{"compound": "a-Al2O3 surface, F surface density 7.2 nm⁻²", "system": "reaction Al(C2H5)* + F* + Zn(C2H5)2(g) → Al(C2H5)2* + ZnF(C2H5)(g) at a top Al atom (originally bonded to 2 O and 2 F), 1.11 nm² supercell", "method": "HSE06-D3(BJ)//r²SCAN+rVV10", "remark": "not checked against measurements; a state may be metastable; one patch of a glass that a learned potential made; the surface is metastable, as it has a lower form", "reaction energy of the ligand's uptake [eV]": 1.07}
{"compound": "h-BN", "system": "antisite B on the N sublattice, at the experimental lattice parameters, charge state -2", "method": "DFT (r2SCAN)", "remark": "such values missed their lab check, which had only other elements", "initial-state B 1s binding-energy shift from the perfect crystal (one atom 0.0 Å from the defect's centre) [eV]": -7.93, "initial-state B 1s binding-energy shift from the perfect crystal (mean over 3 atoms 1.6 Å from the defect's centre) [eV]": -3.52, "initial-state B 1s binding-energy shift from the perfect crystal (one atom 1.9 Å from the defect's centre) [eV]": -2.50, "initial-state B 1s binding-energy shift from the perfect crystal (mean over 2 atoms 3.0 Å from the defect's centre) [eV]": -1.66}
{"compound": "amorphous In-Ga-Zn oxide (In:Ga:Zn = 2:2:1)", "system": "Ga atom (bonded to 4 O; 2.72 Å from the defect) at interstitial H (charge +1; as a hydroxyl; nearest metals Zn at 2.5 Å, Zn at 2.6 Å, Ga at 2.7 Å, In at 2.7 Å and In at 2.9 Å)", "method": "DFT (r2SCAN)", "remark": "not checked against measurements; a learned potential made the glass; without the cell's charged background, about 0.2 eV higher per unit of positive charge; with the core hole its sign may differ", "initial-state Ga 1s binding-energy shift (relative to its element's mean in the defect-free film) [eV]": 0.02, "initial-state Ga 1s binding-energy shift (relative to the same atom without the defect) [eV]": 0.13}
{"compound": "amorphous phase of In-Ga-Zn-O with 1:3:2 cation stoichiometry", "system": "O atom (bonded to 1 In and 3 Zn; 3.31 Å from the defect) at an O vacancy (charge 0; the missing O was bonded to 2 In, 1 Ga and 1 Zn; nearest metals In at 1.4 Å, Ga at 1.6 Å, In at 2.5 Å, Zn at 2.6 Å and Ga at 3.7 Å)", "method": "HSE06 on r²SCAN geometries", "remark": "such values missed their lab check; a learned potential made the glass", "quadrupole coupling C_Q of ¹⁷O [MHz]": -3.12}
{"compound": "gas-phase dissociative ionization e⁻ + Ge(CH2SiMe3)Cl3 → GeCl3 + CH2SiMe3⁺ (rearranged) + 2 e⁻", "method": "ωB97M-V//ωB97X-D3(BJ)", "remark": "not checked against measurements", "thermochemical threshold energy at 0 K [eV]": 9.77}
{"compound": "gas-phase reaction W(NMe2)5 → W(NMe2)4 + NMe2", "method": "a collision-limit estimate on r²SCAN-D4//PBE0-D3(BJ)", "remark": "not checked against measurements", "log10 of an upper bound on the high-pressure rate constant in s⁻¹ (200 °C)": -1.4, "log10 of an upper bound on the high-pressure rate constant in s⁻¹ (300 °C)": 2.3, "log10 of an upper bound on the high-pressure rate constant in s⁻¹ (400 °C)": 4.8}
{"compound": "CuAl2", "space_group": "I4/mcm", "system": "H-N pair (interstitial H and interstitial N), θ phase structure, 96-site supercell, 1.03 Å apart, sharing 2 host neighbours, H beside 3 Al, N beside 3 Al", "method": "DFT (r2SCAN)", "change in the relaxation volume on pairing [Å³]": 4.7, "largest displacement of a host atom [Å]": 0.80, "Bader charge of H [e]": 0.23, "shortest H-Al distance [Å]": 1.91, "Bader charge of N [e]": -2.04, "shortest N-Al distance [Å]": 1.89}
{"compound": "a 4-atom W cluster on α-cristobalite SiO2(101) with 4.9 F per nm²", "system": "unreacted with the surface", "method": "HSE06+D3(BJ)//r²SCAN+rVV10", "remark": "the same calculation in r2SCAN+rVV10 missed its lab check; a much lower form may have been missed; rests on an intact structure that is metastable against reacting with the surface", "energy of the heaped or upright form less the flat-lying form [eV]": -0.94}
{"compound": "substitutional defect Sb_Sn in an unsupported SnO sheet one monolayer thick", "method": "dielectric-dependent range-separated hybrid r²SCAN", "remark": "such values missed their lab check", "transition level above valence band (-1/-2) [eV]": 4.23, "transition level below conduction band (-1/-2) [eV]": 1.39, "transition level relative to the vacuum level (-1/-2) [eV]": -2.82, "transition level above valence band (+1/-1) [eV]": 3.38, "transition level below conduction band (+1/-1) [eV]": 2.24, "transition level relative to the vacuum level (+1/-1) [eV]": -3.68}
{"compound": "N on O's site in amorphous Ga2O3", "system": "at an O site originally bonded to Ga at 1.86 Å, Ga at 1.94 Å, Ga at 2.05 Å, Ga at 2.08 Å, Fermi level at the conduction band minimum, against ½N2 and ½O2", "method": "hybrid DFT (HSE06)", "remark": "a learned potential made the glass; not checked against measurements, and a related check on crystals missed; a single hole may be bound too weakly; one site in one model", "formation energy (charge 0) [eV]": 4.72}
{"compound": "Ti substituting for one Al atom at a depth of 4.2 Å in Al/Ru-terminated RuAl(110)", "method": "r²SCAN+rVV10 on rescaled rev-vdW-DF2 geometries", "remark": "the same calculation in rev-vdW-DF2 missed its lab check on pure metals; the slab may have a lower magnetic state", "substitution energy (Ti taken from solid Ti, Al returned to solid Al) [eV]": -0.67}
{"compound": "bixbyite In2O3", "space_group": "Ia-3", "system": "vacancy of O, charge +1, spin 1/2, about C1 symmetry, nucleus: In with 5 O at 2.11 to 2.16 Å, 4.06 Å from the atom with the most spin", "method": "r²SCAN on HSE06 geometries", "remark": "probably depends on the cell's size; the isotropic part lacks core polarization", "isotropic ¹¹⁵In hyperfine coupling a [MHz]": 634, "axial ¹¹⁵In hyperfine coupling b (A∥ = a + 2b) [MHz]": 11.8}
{"compound": "tetragonal Hf0.5Zr0.5O2:Ge (P42/nmc, Ge at 9.38% of cations)", "system": "unstressed, disorder represented by a single Zr15Hf14Ge3O64 quasirandom cell", "method": "r²SCAN+rVV10", "volume per cation site [Å³]": 33.22}
{"compound": "dissociation of adsorbed SiH4 into adsorbed SiH3 and H on Ni/Si-terminated NiSi(111) at a preadsorbed Si coverage of 2.6 nm⁻²", "system": "supercell area of 1.16 nm²", "method": "optB88-vdW//rev-vdW-DF2", "remark": "not checked against measurements", "reaction energy (each species adsorbed separately) [eV]": -0.71}
{"compound": "prereaction complex for the insertion PtCl2(CO)2(g) + SiF2(g) → Pt(SiClF2)Cl(CO)2(g)", "system": "spin singlet", "method": "ωB97X-D3(BJ)", "entropy at 298 K and 1 bar relative to the separated reactants [J/(mol K)]": -150.7, "total Hirshfeld charge on the first reactant's atoms [e]": 0.20}
{"compound": "zinc-blende SiGe", "system": "C interstitial, an ordered alloy, charge -1, spin 1/2, about Cs symmetry, nucleus: Ge with 4 Si at 2.42 to 2.51 Å, 3.45 Å from the atom with the most spin", "method": "DD-PBE0 on HSE06 geometries", "remark": "the isotropic part lacks core polarization", "isotropic ⁷³Ge hyperfine coupling a [MHz]": -36.0, "axial ⁷³Ge hyperfine coupling b (A∥ = a + 2b) [MHz]": 0.75}